DFT results

Mo1 S4 V1 (P-6m2) / PBEsol / magnetization M 0.12 μ_B/atom
RuAg (Cmmm) / r2SCAN (remark: doubtful) / magnetization M 0.67 μ_B/atom
Li4RuCoO6 (C2) / PBE+U / magnetization M 0.00 μ_B/atom
CrVO4-type FePO4, (001)-plane biaxial strain: +2%, cell clamped out of plane / PBEsol / magnetization M 0.80 μ_B/atom
Co9 Eu2 Ga2 Ru6 (R-3m) / PBE+U / magnetization M 0.14 μ_B/atom
Ge3 Na2 O9 V1 (P63/m) / PBE+U / magnetization M 0.00 μ_B/atom
Fe2Au3Ni3 (P-4m2) / PBE / magnetization M 1.03 μ_B/atom
Ba2 F1 O3 V1 (P4/nmm) / r2SCAN / magnetization M 0.29 μ_B/atom
CuAu-I-type PtMn, [100], [001] shear strain component = +1.5% / RPBE / magnetization M 0.00 μ_B/atom
Ge3 Li1 Ni1 O8 (Pc) / r2SCAN / magnetization M 0.00 μ_B/atom
Bi1 Cl1 Mn2 (P3m1) / PBE / magnetization M 0.00 μ_B/atom
F10 Fe1 Ga2 Mn1 (C2/m) / PBE / magnetization M 0.64 μ_B/atom
Co3 Pd1 Pt3 (R3) / revPBE / magnetization M 1.02 μ_B/atom
Re1 Se4 Sn1 (P3m1), at the lattice parameters of SnReS4 / PBE / magnetization M 0.14 μ_B/atom
MgNi2O4 (Fd-3m), spins ferromagnetic / HSE06 / magnetization M 0.29 μ_B/atom
Br3 Fe1 (R-3), biaxial ε_∥ = -2.4%, (0001) plane / rVV10 / magnetization M 0.00 μ_B/atom
HoAs (Fm-3m), +3% biaxial strain in the (110) plane / revTPSS (remark: not the ground state) / magnetization M 1.97 μ_B/atom
Y2TiCoO6 (Fm-3m) / PBEsol / magnetization M 0.08 μ_B/atom
Co1 Ir2 Ru1 (C2/m), biaxial ε_∥ = +0.8%, (001) plane / BLYP / magnetization M 0.32 μ_B/atom
Ni2 Pd1 (P-3m1) / PBEsol (remark: doubtful) / magnetization M 0.56 μ_B/atom
FeMn2CSn (P4/mmm), at 4 GPa / PBE / magnetization M 0.54 μ_B/atom
Co2 Ge1 Ni2 Si1 (P3m1) / PBEsol / magnetization M 0.03 μ_B/atom
Ag1 Co1 (P3m1), (0001)-plane biaxial strain: -1.5%, cell clamped out of plane / LDA / magnetization M 0.81 μ_B/atom
O4 V1 W1 (Cmmm), ferromagnetically ordered / PBE / magnetization M 0.36 μ_B/atom